Calculated properties

Task: estimate the DFT-LDA result for a (10-10) film of IrPt2 (about 12 Å thick ({211} on the underlying cubic axes), with Ni for the outermost Pt).
Answer: magnetic moment 0.15 μB per atom

Q: What does DFT (PBEsol) give for MnIr₅ (space group P2/m, #10)?
A: The magnetic moment is 0.30 μB per atom.

Task: estimate the HSE06 hybrid DFT result for a thin (112̄0)-oriented layer of Fe₃CoNi (ca. 7 Å thick, outermost iron exchanged for aluminum).
Answer: magnetic moment 1.59 μB per atom

Q: What does DFT-LDA give for an atomically thin sheet of Mn₃PtS₈ (space group R3̄m, #166) (thickness of 2 layers)?
A: The magnetic moment is 0.75 μB per atom.

Q: What does HSE06 hybrid DFT give for a (112̄0)-oriented surface of CoPdNi₄ (space group P3m1, #156) (6.3 Å thin film) (remark: doubtful: the run may have ended in a false, metastable or unconverged electronic or spin state)?
A: The magnetic moment is 0.98 μB per atom.

Q: What does DFT (PBEsol) give for a (001)-oriented surface of CeSbTe (space group P4/nmm, #129) (9.0 Å thin film)?
A: The magnetic moment is 0.20 μB per atom.

Q: What does HSE06 hybrid DFT give for the (100) surface of RhCo8 (space group I4/mmm) (3.7 Å film)?
A: The magnetic moment is 1.92 μB per atom.

Task: estimate the BEEF-vdW result for GdSc₃Cu₁₆Ga₄ (space group P4̄3m, #215).
Answer: magnetic moment 0.29 μB per atom

Task: estimate the r2SCAN meta-GGA result for the (010) surface of FeTi2Si2 (space group C2/m) (5.6 Å film).
Answer: magnetic moment 0.46 μB per atom

Q: What does r²SCAN+rVV10 give for HfNbMnCo (space group F-43m)?
A: The magnetic moment is 0.29 μB per atom.

Task: estimate the DFT-LDA result for a (100)-oriented surface of NpFe₂Ge₂ (space group I4/mmm, #139) (4.0 Å thin film).
Answer: magnetic moment 0.21 μB per atom

Q: What does r2SCAN meta-GGA give for a (0001) film of MgFe6Ge4 (about 13 Å thick (on the ordered crystal's own axes))?
A: The magnetic moment is 1.28 μB per atom.

Task: estimate the HISS result for Sm₂Mo₂C₃ (space group C2/m, #12).
Answer: magnetic moment 1.51 μB per atom

Q: What does r2SCAN meta-GGA give for a thin (110)-oriented layer of IrCoCuAl (thickness ≈ 8 Å)?
A: The magnetic moment is 0.46 μB per atom.

Q: What does DFT (PBEsol) give for CoMnS3 (space group P21/m)?
A: The magnetic moment is 0.46 μB per atom.

Q: What does SOGGA give for a (100)-oriented surface of Ni₃Fe (space group P4/nmm, #129) (3.7 Å thin film)?
A: The magnetic moment is 1.29 μB per atom.

Task: estimate the HSE06 hybrid DFT result for RuNi₅ (space group Pmmn, #59).
Answer: magnetic moment 1.04 μB per atom

Task: estimate the HSE12s result for the (110) surface of Ni4Cu (space group I4/m) (7.8 Å film) (remark: doubtful: the cells may be in different spin or electronic states, so their differences needn't come from the stated change).
Answer: magnetic moment 0.80 μB per atom

Q: What does DFT (PBEsol) give for a (100)-oriented surface of H₂V₂O₅ (space group C2/m, #12) (11.9 Å thin film)?
A: The magnetic moment is 0.22 μB per atom.

Task: estimate the DFT (PBEsol) result for Li₃CeBiAs (space group C2/m, #12).
Answer: magnetic moment 0.16 μB per atom

Task: estimate the HSE06 hybrid DFT result for the (10-10) surface of MnFeAs (space group P-62m) (16.1 Å film).
Answer: magnetic moment 2.06 μB per atom

Q: What does HISS give for a (001)-oriented surface of VNbO₄ (space group C2/m, #12) (12.5 Å thin film)?
A: The magnetic moment is 0.33 μB per atom.

Q: What does DFT (PBEsol) give for ErAu₄ (space group I4/m, #87)?
A: The magnetic moment is 0.52 μB per atom.

Q: What does DFT (PBEsol) give for MgMnBi2S4Br2 (space group C2/m) (remark: not the ground state)?
A: The magnetic moment is 0.50 μB per atom.